First-principles data

Task: estimate the DFT-r2SCAN result for the (100) surface of Ag2CdGeS4 (Pna21).
Answer: IP 5.94 eV

Task: estimate the DFT-r2SCAN result for CuSi<sub>2</sub>P<sub>3</sub> (No. 9).
Answer: mass per unit volume 3.30 g/cm³, signed distance to the hull of all other phases (positive above) -100 meV per atom and cohesive energy 4.17 eV/atom

Task: estimate the r²SCAN+rVV10 result for a (0 0 1)-oriented Ca<sub>4</sub>N<sub>2</sub>S surface (No. 141).
Answer: IP 3.15 eV

Task: estimate the DFT-r2SCAN result for a neutral Se vacancy in CsTl3Se2 (C2/m).
Answer: M<sub>tot</sub>(with vacancy) − M<sub>tot</sub>(pristine) 0.00 Bohr magnetons